Simulation summary

Within GGA-PBE, Sn₃Ge₃P₅N₃ (space group P6̄, #174) (remark: doubtful: it includes the strain energy of another functional's geometry) is found to have an alloy formation enthalpy from the P6̄ parent compounds Sn₃Ge₃N₈ and Sn₃Ge₃P₈ of 264.6 meV atom⁻¹.